DFT results

We ran PBE on ordered SnS0.5Se0.5 [R-3m] (ε_biax = -1% in the (11-20) plane) and found that its computed energy gap is 0.0 eV.

We ran PBEsol on GaAl3As4 [Amm2] (remark: without LO-TO splitting) and found that its highest optical phonon frequency at Γ is 376 cm-1.